First-principles data

Q: What does r²SCAN give for a neutral Ni-on-Fe antisite (Ni$_{\mathrm{Fe}}$) in Fe$_{4}$Pt$_{4}$Ni$_{5}$ (#2) (26-atom cell)?
A: The N(E) within ~0.4 eV of E$_{F}$ is 0.635 states/eV per atom, the spin polarization P close to the Fermi level is -56.55 %, the net magnetic moment of the simulation cell (spin only) is 33.51 μB and the maximum local spin moment is 3.323 μB.

Q: What does GGA-PBEsol give for Hf substituting for Mo (next to 6 Mo, 4 Nb and 4 Ti) in Ti2NbMo3 (C2) (1 in 12)?
A: The N(E) within ~0.4 eV of E$_{F}$ is 1.032 states/eV per atom.

Task: estimate the optB88-vdW result for a B substitutional on Cu in orthorhombic Cu$_{2}$La$_{2}$O$_{5}$ (Pbam) (1 of 8 replaced).
Answer: N(E) within ~0.4 eV of E$_{F}$ 0.172 states/eV per atom

Q: What does r2SCAN+SOC give for Y$_{2}$Ni$_{4}$GeSb$_{3}$ (#115)?
A: The N(E) within ~0.4 eV of E$_{F}$ is 0.463 states/eV per atom.